Simulation summary

Crystal  System  Functional  Remark  Result
cyclo[CH(CH3)CH2CH2CH2CH2]* → cyclo[C(CH3)CH2CH2CH2CH2]* + H* on Ir(211)  -  RPBE//rev-vdW-DF2  not checked against measurements  ΔE of reaction with adsorbates at infinite separation -0.30 eV
bare wurtzite ZnO(10-10)  ligand transfer O* + BBr3 → O-BBr2* + Br*, which hands Br to a top Zn atom (originally bonded to 3 O), 1.34 nm² cell  ωB97M-V//r2SCAN+rVV10  not checked against measurements  reaction energy from the separated reactants to the product -3.57 eV
the reaction H2* → 2 H* on Mo/N-terminated β-Mo2N(001)  -  rev-vdW-DF2  not checked against measurements  ΔE of reaction with adsorbates at infinite separation -0.37 eV
TaBr5* + AlCl2* → TaBr4* + AlBrCl2* on Al3Ta(110) (Al termination)  -  r2SCAN+rVV10//rev-vdW-DF2  this method puts whole depositions too far uphill  ΔE of reaction with adsorbates at infinite separation -1.51 eV
reaction dmbd* → CH3C(CH)C(CH2)CH3* + H* on Ru(10-11)  dmbd: 2,3-dimethylbutadiene  r2SCAN+rVV10//rev-vdW-DF2  not checked against measurements  ΔE of reaction with adsorbates at infinite separation -0.56 eV
reaction Rh(C2H4)2(Cp)* → Rh(cyclo[CCHCHCHCH])(C2H4)2* + H* on Rh(111)  -  r2SCAN+rVV10//rev-vdW-DF2  this method puts whole depositions too far uphill; the slab's lower magnetic state isn't used  ΔE of reaction with adsorbates at infinite separation -1.95 eV
reaction Al(N(CH3)2)(CH3)2* → Al(N(CH3)2)(CH3)* + CH3* on Al/Sc-terminated Al3Sc(111)  -  rev-vdW-DF2  this method puts whole depositions too far uphill  ΔE of reaction with adsorbates at infinite separation -0.11 eV
a-Ta2O5 slab with 4.7 surface OH per nm²  reaction OH* + aniline → NHPh* + H2O, 1.27 nm² cell  HSE06-D3(BJ)//r2SCAN+rVV10  not checked against measurements; one patch of a glass that a learned potential made; the slab has a lower form  ΔE_rxn (separated reactants → adsorbed products) -0.49 eV; ΔE_rxn (separated reactants → separated products) 0.03 eV; desorption energy of the gaseous by-product 0.52 eV
a-TiO2 slab with 4.1 surface OH per nm²  reaction HfCpCl3 → Hf(C5H5)Cl2* + Cl* (HfCpCl3 = trichloro(cyclopentadienyl)hafnium), 1.46 nm² cell  optB88-vdW//r2SCAN+rVV10  not checked against measurements; one patch of a glass that a learned potential made; the product is barely a minimum  ΔE_rxn (separated reactants → adsorbed products) -1.39 eV
*CHNH → *HCN + *H over Co(0001)  -  rev-vdW-DF2  not checked against measurements  ΔE of reaction with adsorbates at infinite separation -0.36 eV
HCHO* → CH2* + O* on the Mo/Si-terminated (110) surface of tetragonal MoSi2  -  RPBE//rev-vdW-DF2  not checked against measurements  ΔE of reaction with adsorbates at infinite separation -0.84 eV
*MoOI2 → *MoOI + *I over Mo(110)  -  r2SCAN+rVV10//rev-vdW-DF2  this method puts whole depositions too far uphill  ΔE of reaction with adsorbates at infinite separation -0.52 eV
amorphous Si3N4 film surface with NH2 and NH site densities of 4.3 and 4.3 nm⁻², respectively  reaction N-H* + HfCl4 → N-HfCl3* + HCl at a full inhibitor layer of butylamine (bound by BuNH2 → C4H11N*; 1.7 per nm²), less one molecule per cell,, 1.16 nm² cell  ωB97M-V//r2SCAN+rVV10  not checked against measurements; its edge-sharing tetrahedra may be unusually reactive; one patch of a glass that a learned potential made; the slab has a lower form  ΔE_rxn (separated reactants → separated products) -1.19 eV
reaction Ni(dmap)2* + H* → Ni(dmap)* + Hdmap* on Al/Ni-terminated NiAl(110)  Hdmap: 1-dimethylamino-2-propanol, dmap: 1-dimethylamino-2-propoxide  optB88-vdW//rev-vdW-DF2  this method puts whole depositions too far uphill  ΔE of reaction with adsorbates at infinite separation -0.51 eV
dissociation of adsorbed CH2CCH into adsorbed CH2CC and H on the Al/Ir-terminated IrAl(110) surface  -  RPBE//rev-vdW-DF2  not checked against measurements  ΔE of reaction with adsorbates at infinite separation 0.61 eV
surface reaction cyclo[C(CH2CH3)CH2CH2CH2CH]* → cyclo[C(CH2CH3)CH2CH2CHCH]* + H* on a CsCl-type RuSi(110) surface terminated by both Ru and Si  -  r2SCAN+rVV10//rev-vdW-DF2  not checked against measurements  ΔE of reaction with adsorbates at infinite separation 0.31 eV